According to PBE+D3, BiAsF10 [P4/m] (remark: doubtful: it includes the strain energy of another functional's geometry) has a mixing enthalpy with respect to I4/m BiF5 and I4/m AsF5 of 30.93 meV per atom.